Computed values

K3TlBr4 (space group Pm-3m, #221); PET-OMAD-S (machine-learned potential); shear modulus (Hill average): 7.76 GPa; Young's modulus (Hill average): 20.18 GPa; highest zone-centre vibration of the computed cell: 116.9 cm⁻¹; energy of mixing from KBr and TlBr in the Fm-3m structure: -2.993 meV/atom; Poisson's ratio (Hill average): 0.300; longitudinal speed of sound in a polycrystal: 2.677 km/s
WPt2Cu (space group Pmmm, #47); r2SCAN; volume: 14 Å³/atom